DFT results

r2SCAN+rVV10 gives CoSn₂(110) (I4/mcm) on an Y₂SiO₅(20-1) (C2/c) substrate a minimum distance across the interface d_min of 2.28 angstrom and a dipole potential step across the interface of 1.40 eV.
r2SCAN+rVV10 predicts that AlInN₂(100) (Pmc2₁) [wurtzite (11-20)] on a MoSe₂(0001) (P6₃/mmc) substrate has a work of separation (WoS) of 0.46 J m⁻², a minimum distance across the interface d_min of 2.99 angstrom and a dipole potential step across the interface of 0.17 eV.
r2SCAN+rVV10 predicts that YF₃(010) (Pnma) on a TaC(100) (Fm-3m) substrate (remark: an idealized interface; this method failed its lab check) has an inverse interface capacitance 1/Ci (ions relaxed) of -1.9 m²/F and a ΔEOT in the static (relaxed-ion) limit of -0.7 angstrom.
r2SCAN+rVV10 predicts that ML GaS on a Ti(0001) electrode (remark: the sheet didn't stay whole) has a work per unit area to rigidly separate the interface of 6.828 J m⁻², a height of the monolayer above the substrate surface of 1.699 angstrom, a contact work function of 4.543 eV and a vacuum level change (sheet-covered minus bare surface) of 0.710 eV.